Simulation summary

formula, space group, method, result
rhombohedral dicopper trioxide (Cu2O3), R-3c, PBE, calculated density 5.95 g/cc; decomposition energy (negative if stable) 120 meV/atom; cohesive energy per atom 3.64 eV/atom; D(E_F) 0.42 per eV per atom
trigonal Mg2N3Nb, P-3m1, r²SCAN, magnetic moment 0.00 μB/atom
tetragonal K11LiMn4O16, I-42m, r2SCAN+U, maximum altermagnetic spin splitting 0.04 eV; average AM spin splitting 0.008 eV; energy by which the lowest altermagnetic ordering is favored over its best non-AM competitor 0.0 meV per magnetic atom
cubic Laves phase NaPt2, -, r²SCAN, E_form -0.44 eV/atom
cubic CoGaLiTa, F-43m, PBE, E_form -0.07 eV/atom
Rb2AgAuF8, Fmmm, HSE06, calculated VBM–CBM gap 3.46 eV
tetragonal sodium metaborate (NaBO2), I-42d, r²SCAN, clamped-ion permittivity ε_∞ computed with the r2SCAN functional 2.67
tetragonal Bi2F2O4Th, I41/amd, r2SCAN+rVV10, calculated VBM–CBM gap 2.52 eV